According to HSE06, ScNi4Au (F-43m, no. 216) (remark: without LO-TO splitting) has a maximum zone-center phonon frequency (no LO-TO splitting) of 357 1/cm.
According to r2SCAN, Cu2HgPbS4 (I-42m) (remark: without LO-TO splitting) has a maximum zone-center phonon frequency (no LO-TO splitting) of 296 1/cm.
At the r2SCAN level, RhPSe (P2_13, no. 198) (remark: without LO-TO splitting) shows a maximum zone-center phonon frequency (no LO-TO splitting) of 395 1/cm.
At the r2SCAN level, MgSc2N (R-3m, no. 166) (remark: without LO-TO splitting) shows a maximum zone-center phonon frequency (no LO-TO splitting) of 459 1/cm.
According to PBEsol, HfCoNiSi3 (R3m, no. 160) (remark: without LO-TO splitting) has a maximum zone-center phonon frequency (no LO-TO splitting) of 348 1/cm.
At the PBEsol level, BaSrGa2Sn2 (P4mm, no. 99) (remark: without LO-TO splitting) shows a maximum zone-center phonon frequency (no LO-TO splitting) of 143 1/cm.
At the HSE06 level, W2GaC (R3m, no. 160) (remark: without LO-TO splitting) shows a maximum zone-center phonon frequency (no LO-TO splitting) of 695 1/cm.
At the r2SCAN level, Hf3Ru2Au (P4/mmm) (remark: without LO-TO splitting) shows a maximum zone-center phonon frequency (no LO-TO splitting) of 199 1/cm.